Computed values

Formula	System	Method	Remark	Result
a free-standing (110) film of 2 cation layers cut from tetragonal (P42/nmc) ZrO2	indexed on a 3.6 × 3.6 × 5.2 Å cell, bare, held to its symmetry	r2SCAN+rVV10	not checked against measurements; keeps its phase only while its symmetry is held	effective coordination number in cation layer 1 (counted from the surface, mean of both faces) 4.7
free-standing (001) slab of polar orthorhombic (Pca21) Hf0.5Zr0.5O2 with 8 cation layers	(1×2) slab polarized along c, alternating planes of hafnium and zirconium, 1 O²⁻ per 53 Å² cell taken from the negative face and placed on the positive face	r2SCAN+rVV10	not checked against measurements	effective coordination number in cation layer 1 (counted from the polarization's positive face) 4.8; effective coordination number in cation layer 2 (counted from the polarization's positive face) 6.6; effective coordination number in cation layer 3 (counted from the polarization's positive face) 6.9; effective coordination number in cation layer 4 (counted from the polarization's positive face) 6.8; effective coordination number in cation layer 5 (counted from the polarization's positive face) 6.8; effective coordination number in cation layer 6 (counted from the polarization's positive face) 6.8
free-standing (110) slab of tetragonal (P42/nmc) HfO2 with 6 cation layers	indexed with a = 3.6 Å, b = 3.6 Å, c = 5.2 Å, slab cell relaxed in plane at fixed symmetry, per-area values normalized to the as-cut area, no adsorbates	r2SCAN+rVV10	not checked against measurements; keeps its phase only while its symmetry is held	effective coordination number in cation layer 1 (counted from the surface, mean of both faces) 4.9; effective coordination number in cation layer 2 (counted from the surface, mean of both faces) 6.6; effective coordination number in cation layer 3 (counted from the surface, mean of both faces) 7.0
unsupported (-201) thin film of β-phase (C2/m) Ga2O3 with a thickness of 6 cation layers	pristine surface, indexed using lattice parameters 12.2, 3.0 and 5.8 Å	r2SCAN+rVV10	not checked against measurements	effective coordination number in cation layer 1 (counted from the surface, mean of both faces) 4.6; effective coordination number in cation layer 2 (counted from the surface, mean of both faces) 4.7; effective coordination number in cation layer 3 (counted from the surface, mean of both faces) 4.9
free-standing α-Al2O3(11-20) slab (corundum, R-3c) with 8 cation layers	pristine surface, indexed using lattice parameters 4.8, 4.8 and 13.0 Å	r2SCAN+rVV10	not checked against measurements	effective coordination number in cation layer 1 (counted from the surface, mean of both faces) 4.5; effective coordination number in cation layer 2 (counted from the surface, mean of both faces) 5.8; effective coordination number in cation layer 3 (counted from the surface, mean of both faces) 5.8; effective coordination number in cation layer 4 (counted from the surface, mean of both faces) 5.8
a free-standing (110) film of 8 cation layers cut from cubic (fluorite, Fm-3m) CeO2	with 4 HF taken up on each face per 42 Å² cell	r2SCAN+rVV10	not checked against measurements	effective coordination number in cation layer 1 (counted from the surface, mean of both faces) 7.0; effective coordination number in cation layer 2 (counted from the surface, mean of both faces) 7.9; effective coordination number in cation layer 3 (counted from the surface, mean of both faces) 8.0; effective coordination number in cation layer 4 (counted from the surface, mean of both faces) 8.0
isolated slab of 5 cation layers cleaved from bulk rutile SnO2 (P42/mnm) along the (101) plane	without adsorbed species	r2SCAN+rVV10	not checked against measurements	effective coordination number in cation layer 1 (counted from the surface, mean of both faces) 4.8; effective coordination number in cation layer 2 (counted from the surface, mean of both faces) 6.0; effective coordination number in cation layer 3 (counted from the surface, mean of both faces) 6.0
a free-standing (112) film of 6 cation layers cut from anatase (I41/amd) TiO2	with 1 NH3 taken up on each face per 29 Å² cell	r2SCAN+rVV10	not checked against measurements	effective coordination number in cation layer 1 (counted from the surface, mean of both faces) 4.8; effective coordination number in cation layer 2 (counted from the surface, mean of both faces) 5.9; effective coordination number in cation layer 3 (counted from the surface, mean of both faces) 5.9